First-principles data

aqueous species Ge(C₉H₆NO)(OH)₅²⁻, octahedral, singlet, ligand bound by 1 phenolic O; ligand, in any protonation state: 8-hydroxyquinolinate | B3LYP-D4/C-PCM with no outer waters | highest harmonic frequency: 3820 1/cm
α-cristobalite SiO2(101) with 4.9 single silanols per nm², band of the O-H stretch of weakly hydrogen-bonded OH bonded to Si (4 modes per cell) at the reacting site before the step O-MoOCl3* + H2O → O-MoOCl2(OH)* + HCl (earlier: MoOCl4 binds at O-H and loses Cl as HCl), 1.6 nm² cell | GGA-PBEsol | mean length of the bonds involved in the stretch: 0.977 Å
amorphous gallium-zinc oxide (2:1 Ga:Zn), Ga atom (bonded to 4 O; 2.71 Å from the defect) at an O vacancy holding one H (charge +1; as H on metal; the missing O was bonded to 2 Ga and 1 Zn; nearest metals Ga at 1.8 Å, Zn at 2.1 Å, Ga at 2.7 Å, Ga at 3.6 Å and Ga at 3.6 Å) | r2SCAN meta-GGA (remark: not checked against measurements; a learned potential made the glass; without the cell's charged background, about 0.2 eV higher per unit of positive charge; with the core hole its sign may differ) | initial-state ΔBE(Ga 1s) vs. the Ga mean in the defect-free film: 0.13 eV | Ga 1s BE shift (initial state only, same atom, defective minus pristine): 0.20 eV
bare NiSi (010) substrate (Pnma axes, b < a, c), surface Ni atom (bonded to 4 Si, and to Br and Ti of the adsorbate; 0.3 Å above the adsorbate-free surface's top heavy atom; one of 2 alike) beside reacted TiBr4 (split into Br3Ti (on Ni and Si) and Br (on Si)), at a coverage of 0.89/nm² | r²SCAN+rVV10 (remark: the thin slab distorts; the surface is metastable, as it has a lower form; other products may be lower) | shortest Ni-Si bond distance: 2.24 Å | maximum bond distance r_max(Ni–Si): 2.37 Å | Ni(surface)-Br(adsorbate) bond distance: 2.60 Å | Ni(surface)-Ti(adsorbate) bond distance: 3.12 Å
amorphous In-Ga-Zn-O (In:Ga:Zn = 5:1:3), In atom (bonded to 5 O; 3.99 Å from the defect) at interstitial H (charge -1; as H on metal; nearest metals In at 2.0 Å, In at 2.0 Å, Zn at 2.6 Å, Zn at 3.0 Å and Ga at 3.2 Å) | r2SCAN meta-GGA (remark: not checked against measurements; a learned potential made the glass; usually not the lowest form at this charge; without the cell's charged background, about 0.2 eV higher per unit of positive charge; with the core hole its sign may differ) | initial-state ΔBE(In 1s) vs. the In mean in the defect-free film: -0.05 eV | In 1s BE shift (initial state only, same atom, defective minus pristine): -0.03 eV
glassy AlOF, ligand transfer F* + HI → I* + HF, which hands I to a top Al atom (originally bonded to 4 F and 2 O), 1.39 nm² supercell | ωB97M-V//r²SCAN+rVV10 (remark: not checked against measurements; one site of one small amorphous model; the starting site has a lower form) | E_ads before reaction (negative = bound): -0.61 eV | reaction energy from the separated reactants to the separated products: 0.44 eV | reaction energy before product desorption, relative to the separated reactants: 0.33 eV | E_des of the gaseous product: 0.11 eV
gas-phase addition MoO2Br2 + SiCl(CH3)3 → MoO(Si(CH3)3(O))Br2Cl | transition-state theory with Eckart tunneling on ωB97M-V//ωB97X-D3(BJ) (remark: not checked against measurements; may be far slower at low pressure) | log10 of the bimolecular rate constant in cm³/(molecule·s) at 100 °C (high-pressure limit): -28.2 | log10 of the bimolecular rate constant in cm³/(molecule·s) at 200 °C (high-pressure limit): -25.6 | log10 of the bimolecular rate constant in cm³/(molecule·s) at 300 °C (high-pressure limit): -23.8 | log10 of the bimolecular rate constant in cm³/(molecule·s) at 400 °C (high-pressure limit): -22.6
amorphous In-Ga-Zn-O (In:Ga:Zn = 1:2:1), Ga atom (bonded to 4 O; 2.68 Å from the defect) at interstitial H (charge -1; as a hydroxyl; nearest metals In at 2.6 Å, In at 2.6 Å, Ga at 2.7 Å, Ga at 2.8 Å and Ga at 3.0 Å) | LAK on r²SCAN geometries (remark: such values missed their lab check; a learned potential made the glass; metals trap two of the electrons, and in HSE06 such forms are almost never as stable as charge +1; includes a lasting rearrangement of the glass) | ⁷¹Ga QCC (C_Q): 22.1 MHz
amorphous In-Ga-Zn oxide (In:Ga:Zn = 1:4:1), metal with the most spin at an O vacancy holding one H (charge 0; with one electron trapped on metals) | r2SCAN meta-GGA (remark: not checked against measurements; a learned potential made the glass; this method's Ga and In couplings were 30 to 70% too small in two measured radicals; the isotropic part lacks core polarization; such forms are almost never the stable ones; some sites may ionize in a larger cell; some sites have a separate and much higher structure than the next lower charge's) | isotropic ⁶⁹Ga hyperfine coupling, mean over 17 sites where that is Ga: 2431 MHz | isotropic ⁶⁹Ga hyperfine coupling, lowest of 17 sites where that is Ga: 1175 MHz | maximum Fermi contact coupling A_iso of ⁶⁹Ga over the 17 sites where that is Ga: 4287 MHz | ⁶⁹Ga isotropic hyperfine constant a_iso, 1σ over 17 sites where that metal is Ga: 869 MHz | isotropic ⁶⁹Ga hyperfine coupling (mean over the 10 sites where it's bonded to 3 O): 2399 MHz | isotropic ⁶⁹Ga hyperfine coupling (mean over the 3 sites where it's bonded to 3 O and 1 H): 2285 MHz
amorphous In-Ga-Zn-O (In:Ga:Zn = 3:2:1), O atom (bonded to 2 In and 1 Ga; 3.54 Å from the defect) at interstitial H (charge +1; as a hydroxyl; nearest metals Ga at 2.5 Å, In at 2.6 Å, In at 2.8 Å, In at 3.1 Å and In at 3.3 Å) | LAK on r²SCAN geometries (remark: such values missed their lab check; a learned potential made the glass) | electric quadrupole coupling constant C_Q of the O-17 nucleus: 4.30 MHz
Si₃N₄ (P31c), α-Si₃N₄-type, shear system (0001)[-12-10], remaining stresses relaxed to zero | GGA-PBEsol (remark: the same calculation in r2SCAN missed its lab check; the indices depend on the axes' setting, which may be turned 180° about c from the usual one; the crystal gives way abruptly) | ideal shear strength (ISS) taken as the first peak in true stress: 30.2 GPa
amorphous In-Ga-Zn-O (In:Ga:Zn = 1:1:4), Zn atom (bonded to 4 O; 3.37 Å from the defect) at interstitial H (charge -1; as H on metal; nearest metals In at 1.8 Å, In at 2.1 Å, Zn at 2.2 Å, Zn at 2.4 Å and Zn at 3.2 Å) | HSE06 on r²SCAN geometries (remark: such values missed their lab check; a learned potential made the glass; usually not the lowest form at this charge) | ⁶⁷Zn quadrupole coupling constant (C_Q): -20.6 MHz
amorphous Al₃O₃N with one added Ti atom, in charge state +2, E_F = (E_VBM + E_CBM)/2, averaged over the most favourable site per cell | r²SCAN+rVV10 on r²SCAN geometries (remark: not checked against measurements; a learned potential made the glass) | E_sol vs. bulk Ti: -0.18 eV | solution energy relative to a free Ti atom: -5.05 eV
orthorhombic antipolar HfO₂ (space group No. 61, Pbca) containing yttrium on 6.25% of its cation sites and charge-balancing oxygen vacancies on 1.56% of its O sites, Hf₃₀Y₂O₆₃ SQS supercell, one configuration, matched to the polar phase's (111) plane at -3% biaxial strain, own lowest-energy orientation | r2SCAN meta-GGA (remark: not checked against measurements) | energy relative to the polar orthorhombic Pca2_1 film: -13.8 meV per formula unit
θ-Al₂O₃, Ruᵢ diffusion, path: the lowest for long-range travel along one line, charge +1 | r2SCAN meta-GGA (remark: a doubtful electronic state; not checked against measurements) | migration energy: 0.53 eV | migration volume (positive if pressure raises the barrier): 2.2 Å3
amorphous In-Ga-Zn-O (In:Ga:Zn = 1:3:6), H on metal at an O vacancy holding one H (charge -1; with two electrons trapped on metals) | LAK on r²SCAN geometries (remark: such values missed their lab check, which had only other elements; a learned potential made the glass; some sites may ionize in a larger cell; some sites aren't minima in HSE06; some sites include a lasting rearrangement of the glass; most sites are probably less stable than at charge +1) | size of the quadrupole coupling C_Q of ²H, mean over the 6 sites where it's bonded to 1 In and 1 Zn: 0.067 MHz | ²H NQCC magnitude abs(C_Q), averaged over the 11 sites where it is bonded to 2 Zn: 0.063 MHz
Al₃Ta(110) surface reaction Ta(CH₃)₃Cl₂* → Ta(CH₃)₃Cl* + Cl* (Al-terminated slab, 17.2 at./nm² of preadsorbed Al), supercell area of 1.4 nm² | harmonic transition-state theory on optB88-vdW//rev-vdW-DF2 (remark: the same calculation in rev-vdW-DF2 missed its lab check on clean surfaces' barriers; may be too fast, as any rise to the separated fragments isn't counted) | log10(k_f/s⁻¹) at 200 °C: 9.4 | log10(k_f/s⁻¹) at 300 °C: 9.9 | log10(k_f/s⁻¹) at 400 °C: 10.3 | common logarithm of the reaction probability per molecule striking the surface from the gas at 300 °C: -2.3
wurtzite AlN, oxygen–silicon defect pair (O_N–Si_Al), charge +1, spin 1/2, about Cs symmetry, nucleus: Al with 4 N at 1.87 to 1.92 Å, 3.02 Å from the atom with the most spin, mean of 2 alike | HSE06 hybrid DFT (remark: this charge is never the stable one) | ²⁷Al C_Q: 4.20 MHz | η_EFG: 0.71 | Voronoi spin population of the atom: 0.013 electrons | s-orbital spin population in the atom's PAW sphere: 0.003 electrons | spin-up minus spin-down p occupation in the atom's PAW sphere: 0.004 electrons | integrated d spin density inside the atomic PAW sphere: 0.002 electrons
TS2 structure for aqueous-phase Si–O scission of Si(OSiH₃)F₂-OSiH₃ (a molecular model of SiO₂) by the HF₂⁻ anion, 1 further explicit water, etchant at 1 mol/L, associative path; at this point: Si-O forms | ωB97M-V/SMD//B3LYP-D4 | Si-O Wiberg bond order (bond to the leaving group): 0.67 | q_IAO(central Si): 1.98 e | leaving O atom charge (IAO): -1.03 e | Wiberg bond index (WBI) for the incipient Si–O bond: 0.06
gaseous SnPhCl3, name: trichloro(phenyl)tin | binary-encounter-Bethe (BEB) theory on G0W0 levels//ωB97X-D3(BJ) (remark: not checked against measurements) | k_ion (Maxwellian electrons, k_BT = 2 eV): 5.9e-16 m³/s | k_ion (Maxwellian electrons, k_BT = 3 eV): 5.3e-15 m³/s | k_ion (Maxwellian electrons, k_BT = 5 eV): 3.6e-14 m³/s | k_ion (Maxwellian electrons, k_BT = 10 eV): 1.9e-13 m³/s
NbSi₂ (P6₂22), platinum replacing silicon (Pt_Si) | RPBE on r²SCAN geometries (remark: not checked against measurements) | heat of solution of platinum (references: bulk Pt and bulk Si): 0.75 eV
reactant complex of the gas-phase ligand exchange Ti(N(CH3)2)3Cp + AlH3 → TiH(N(CH3)2)3 + AlH2Cp, spin singlet | ωB97X-D3(BJ) | S − S(separated reactants) at 298 K and 1 bar: -184.4 J/(mol K) | nitrogen–aluminum interatomic distance for the additional bond joining the reactants: 2.01 Å | MBO(N–Al) for the additional bond between reactants 1 and 2: 0.53 | Hirshfeld charge of the first reactant fragment: 0.35 e
Pt₂Al₃ (P-3m1), freestanding [0001]-oriented nanowire, 1.25 nm in diameter,, longitudinal transport at 300 K, one 40-atom Al₂₄Pt₁₆ unit per period | RPBE on rescaled r²SCAN geometries (remark: not checked against measurements) | ballistic conductance: 7.11 G₀ | conductance per unit cross-section in the ballistic limit: 0.437 ×10¹⁵ S/m² | ballistic conductance per area normalized to the bulk value: 1.36 | conductivity relative to bulk at the same constant relaxation time: 0.670
HCOOH(ads) → HCOO(ads) + H(ads) on Me-amd-precovered (2.5 nm⁻²) Ir(111), 1.61 nm² cell, Me-amd: N,N'-dimethylacetamidinate | RPBE//rev-vdW-DF2 (remark: not checked against measurements) | reaction energy relative to isolated adsorbed species, without coadsorbate interactions: 0.09 eV
Ti₂AlC (P6₃/mmc), MAX structure, stretched along [2-1-10] with every other stress component held at zero | r2SCAN meta-GGA | smallest aluminum–aluminum separation at maximum stress between atoms that were neighbours at zero strain: 3.13 Å | length of the longest original Al–Al bond at the stress maximum: 3.67 Å | min. Ti-C distance at max. stress (neighbors defined at zero strain): 2.03 Å | max. Ti-C interatomic distance at max. stress (zero-strain neighbor list): 2.30 Å | min. Ti-Al distance at max. stress (neighbors defined at zero strain): 2.92 Å | max. Ti-Al interatomic distance at max. stress (zero-strain neighbor list): 2.93 Å
(101) surface of ZnF₂, reaction Zn(hfac)* + F* → Zn vacancy + ZnF(hfac)(g) at a top Zn atom (originally bonded to 5 F), 1.32 nm² supercell | ωB97M-V//r²SCAN+rVV10 (remark: not checked against measurements) | E_des(etch product): 3.71 eV
diamond (C), arsenic–carbon defect pair (As_C–Cᵢ), charge state -1, Cs symmetry | RPBE at r²SCAN's lattice (remark: the defect has a further local mode, which wasn't calculated) | ⟨d(C–C)⟩ over 3 C neighbors of the defect C: 1.365 Å
Ni(CH₂CHCH₂)₂* → Ni(CH₂CHCH₂)(CH₂CCH₂)* + H* on the Si-terminated NiSi₂(111) surface with 2.6 N(CH₃)₂/nm² preadsorbed, supercell area of 1.15 nm² | harmonic transition-state theory on RPBE//rev-vdW-DF2 (remark: the barrier may be too low, as DFT didn't follow the whole path; may be too fast, as any rise to the separated fragments isn't counted; the reactant is unbound in this method, so this means little) | log10(k_f/s⁻¹) at 200 °C: -0.3 | log10(k_f/s⁻¹) at 300 °C: 2.3 | log10(k_f/s⁻¹) at 400 °C: 4.0
amorphous gallium-zinc oxide (5:1 Ga:Zn), O atom (neighbours Ga at 1.82 Å (which has 4 O), Ga at 1.88 Å (4 O), Zn at 1.99 Å (4 O)), quenched structure 3, no defects | HSE06 ΔSCF on r²SCAN geometries (remark: not checked against measurements; a learned potential made the glass) | core-electron binding energy shift ΔCEBE of O 1s from the O mean in the defect-free film: 0.50 eV
pristine Ni(111), ordered monolayer of the phosphonic acid C8H19O3P (R-PO(OH)2 → RPO3* + H2, R = octyl) | r²SCAN+rVV10 on rev-vdW-DF2 geometries (remark: this kind of calculation missed its lab check) | grafting density giving the lowest per-molecule energy (of 3.21, 3.85 and 4.81): 4.81 molecules/nm²
MoSi2 (I4/mmm), dissolved Sb, rich limits set by the pure elements or spontaneous vacancies, ignoring other compounds | RPBE on r²SCAN geometries (remark: the same calculation in r2SCAN missed its lab check; may not be converged with the cell's size; this route is in doubt) | Q (V_Si mechanism, equilibrium, Mo-rich, from the most stable site): 1.46 eV | equilibrium activation energy Q for diffusion via Si vacancies in the Si-rich limit, measured from its lowest-energy site: 2.15 eV
GaN(0001) covered with ¾ F per top-layer Ga, recoil ejection of Ga from the surface, kick along the outward normal to Ga, 3 Ga-N and 2 Ga-F bonds to the surface, 1.78 Å below the highest atom, 1.05 nm² cell at 0 K, one trajectory at 15.05 eV recoil | r²SCAN molecular dynamics | PE gain (t = 8.36 fs): 1.22 eV | PE gain (t = 17.52 fs): 3.76 eV | PE gain (t = 26.14 fs): 5.29 eV | PE gain (t = 37.35 fs): 6.03 eV | PE gain (t = 49.13 fs): 6.44 eV | PE gain (t = 59.23 fs): 7.49 eV